Simulation summary

Calculations on CaCoRuO$_6$ [P312] with r2SCAN+U yield a mean atoms-in-molecules (AIM) basin volume for Ca of 12.3 Å^3, a mean atoms-in-molecules (AIM) basin volume for Co of 6.8 Å^3, a mean atoms-in-molecules (AIM) basin volume for Ru of 9.1 Å^3 and a mean atoms-in-molecules (AIM) basin volume for O of 13.1 Å^3. Calculations on ordered CeTe$_{0.5}$Se$_{1.5}$ [Pma2] with r2SCAN+rVV10 yield a mean atoms-in-molecules (AIM) basin volume for Ce of 20.7 Å^3, a mean atoms-in-molecules (AIM) basin volume for Te of 29.1 Å^3 and a mean atoms-in-molecules (AIM) basin volume for Se of 29.6 Å^3. With r2SCAN+rVV10, we obtain for Ca$_6$PdBi$_2$ [P$\bar{6}$2m] a mean atoms-in-molecules (AIM) basin volume for Ca of 17.2 Å^3, a mean atoms-in-molecules (AIM) basin volume for Pd of 59.1 Å^3 and a mean atoms-in-molecules (AIM) basin volume for Bi of 57.1 Å^3. Calculations on Y$_2$MgS$_3$ [I4/mmm] with r2SCAN yield a mean atoms-in-molecules (AIM) basin volume for Y of 15.2 Å^3, a mean atoms-in-molecules (AIM) basin volume for Mg of 6.0 Å^3 and a mean atoms-in-molecules (AIM) basin volume for S of 28.2 Å^3. Calculations on CsK2LaBr6 [R3] with r2SCAN+rVV10 yield a mean atoms-in-molecules (AIM) basin volume for Cs of 40.3 Å^3, a mean atoms-in-molecules (AIM) basin volume for K of 22.1 Å^3, a mean atoms-in-molecules (AIM) basin volume for La of 22.1 Å^3 and a mean atoms-in-molecules (AIM) basin volume for Br of 46.3 Å^3. Calculations on NbMoAl$_6$ [P4/mmm] with r2SCAN yield a mean atoms-in-molecules (AIM) basin volume for Nb of 20.8 Å^3, a mean atoms-in-molecules (AIM) basin volume for Mo of 26.0 Å^3 and a mean atoms-in-molecules (AIM) basin volume for Al of 12.7 Å^3. With r2SCAN, we obtain for YMgHg$_2$ [Fm$\bar{3}$m] a mean atoms-in-molecules (AIM) basin volume for Y of 16.1 Å^3, a mean atoms-in-molecules (AIM) basin volume for Mg of 7.2 Å^3 and a mean atoms-in-molecules (AIM) basin volume for Hg of 33.6 Å^3. With r2SCAN, we obtain for Ti$_5$InBi$_2$ [I4/mcm] a mean atoms-in-molecules (AIM) basin volume for Ti of 13.8 Å^3, a mean atoms-in-molecules (AIM) basin volume for In of 25.8 Å^3 and a mean atoms-in-molecules (AIM) basin volume for Bi of 30.4 Å^3. Calculations on Ba$_2$PdAu$_3$Zn$_4$ [P$\bar{4}$m2] with r2SCAN yield a mean atoms-in-molecules (AIM) basin volume for Ba of 25.6 Å^3, a mean atoms-in-molecules (AIM) basin volume for Pd of 23.1 Å^3, a mean atoms-in-molecules (AIM) basin volume for Au of 27.8 Å^3 and a mean atoms-in-molecules (AIM) basin volume for Zn of 16.1 Å^3. With r2SCAN, we obtain for Pt$_2$CuSn [I4/mmm] a mean atoms-in-molecules (AIM) basin volume for Pt of 18.4 Å^3, a mean atoms-in-molecules (AIM) basin volume for Cu of 11.0 Å^3 and a mean atoms-in-molecules (AIM) basin volume for Sn of 14.2 Å^3. Calculations on Ni$_8$In$_2$P [P4/mmm] with r2SCAN yield a mean atoms-in-molecules (AIM) basin volume for Ni of 11.8 Å^3, a mean atoms-in-molecules (AIM) basin volume for In of 14.2 Å^3 and a mean atoms-in-molecules (AIM) basin volume for P of 12.7 Å^3. With r2SCAN+rVV10, we obtain for PdPtSe4 [P2/m] a mean atoms-in-molecules (AIM) basin volume for Pd of 15.9 Å^3, a mean atoms-in-molecules (AIM) basin volume for Pt of 17.9 Å^3 and a mean atoms-in-molecules (AIM) basin volume for Se of 22.0 Å^3. With r2SCAN+rVV10, we obtain for Ba2ZnSnN [P21/m] a mean atoms-in-molecules (AIM) basin volume for Ba of 29.1 Å^3, a mean atoms-in-molecules (AIM) basin volume for Zn of 20.9 Å^3, a mean atoms-in-molecules (AIM) basin volume for Sn of 46.3 Å^3 and a mean atoms-in-molecules (AIM) basin volume for N of 18.6 Å^3. With r2SCAN+rVV10, we obtain for CuNiTe$_2$ [P$\bar{4}$m2] a mean atoms-in-molecules (AIM) basin volume for Cu of 13.0 Å^3, a mean atoms-in-molecules (AIM) basin volume for Ni of 13.4 Å^3 and a mean atoms-in-molecules (AIM) basin volume for Te of 29.7 Å^3. With r2SCAN, we obtain for BaSrBiO4 [I4mm] a mean atoms-in-molecules (AIM) basin volume for Ba of 24.9 Å^3, a mean atoms-in-molecules (AIM) basin volume for Sr of 18.8 Å^3, a mean atoms-in-molecules (AIM) basin volume for Bi of 14.0 Å^3 and a mean atoms-in-molecules (AIM) basin volume for O of 16.4 Å^3. Calculations on Ti$_4$BC$_2$ [Cmcm] with r2SCAN yield a mean atoms-in-molecules (AIM) basin volume for Ti of 9.5 Å^3, a mean atoms-in-molecules (AIM) basin volume for B of 16.6 Å^3 and a mean atoms-in-molecules (AIM) basin volume for C of 13.1 Å^3.